Within revTPSS, Pd3P (space group Pnma) (-1.6% uniaxial strain along [010]) is found to have an electronic density of states near the Fermi level (within about 0.4 eV) of 0.383 states/eV per atom.